| formula | symmetry | system | functional | remark | result |
|---|---|---|---|---|---|
| NaScS2 | P63/mmc | - | PBEsol | - | isotropic shear modulus μ (Hill approximation) 31.36 GPa; aggregate Young's modulus Y (VRH) 79.24 GPa; c11 117.2 GPa; c12 33.78 GPa; c13 27.04 GPa |
| La₄ScGa₃O₁₂ | P1̄, #2 | - | r²SCAN | - | isotropic shear modulus μ (Hill approximation) 87.33 GPa; aggregate Young's modulus Y (VRH) 224.6 GPa; Poisson's ratio ν_H in the Hill approximation 0.286; longitudinal wave speed c_L in a polycrystal 6.537 km/s; polycrystalline shear wave velocity 3.580 km/s |
| SrCuMnGe₂ | F222, #22 | F222 order | PET-OMat-S (machine-learned potential) | not the ground state | isotropic shear modulus μ (Hill approximation) 39.08 GPa; aggregate Young's modulus Y (VRH) 95.97 GPa; maximum zone-centre phonon frequency ω_max of the modelled cell 229.6 cm^-1; energy difference ΔE with respect to the I4̄m2 ordered configuration 15.55 meV/atom; Poisson's ratio ν_H in the Hill approximation 0.228; longitudinal wave speed c_L in a polycrystal 4.301 km/s |
| Mo₄GaGeC₂ | P6̄m2, #187 | - | MACE-MPA-0 (machine-learned potential) | - | isotropic shear modulus μ (Hill approximation) 72.35 GPa; aggregate Young's modulus Y (VRH) 192.3 GPa; c11 301.7 GPa; c12 124.7 GPa; c13 155.3 GPa; c33 224.0 GPa |
| Sr₂HfS₄ | Pbam, #55 | - | PET-OMAD-S (machine-learned potential) | - | isotropic shear modulus μ (Hill approximation) 31.11 GPa; aggregate Young's modulus Y (VRH) 79.07 GPa; Poisson's ratio ν_H in the Hill approximation 0.271; longitudinal wave speed c_L in a polycrystal 4.564 km/s; polycrystalline shear wave velocity 2.559 km/s; Θ_D (elastic) 293.7 K |
| La2NiPdZn | Imm2 | - | MACE-MPA-0 (machine-learned potential) | - | isotropic shear modulus μ (Hill approximation) 18.02 GPa; aggregate Young's modulus Y (VRH) 49.49 GPa; Poisson's ratio ν_H in the Hill approximation 0.373; longitudinal wave speed c_L in a polycrystal 3.413 km/s; polycrystalline shear wave velocity 1.535 km/s; Θ_D (elastic) 183.8 K |
| In3Ga2P2As3 | Imm2 | - | PET-OMat-S (machine-learned potential) | - | isotropic shear modulus μ (Hill approximation) 31.88 GPa; aggregate Young's modulus Y (VRH) 80.43 GPa; Poisson's ratio ν_H in the Hill approximation 0.261; theoretical Vickers hardness (H_v, empirical model) 4.814 GPa; longitudinal wave speed c_L in a polycrystal 4.476 km/s; polycrystalline shear wave velocity 2.544 km/s |
| Ba₂Zn₃ | R3̄m, #166 | - | MACE-MPA-0 (machine-learned potential) | - | isotropic shear modulus μ (Hill approximation) 7.08 GPa; aggregate Young's modulus Y (VRH) 18.79 GPa; c11 27.05 GPa; c12 13.86 GPa; c13 15.51 GPa; c33 19.91 GPa |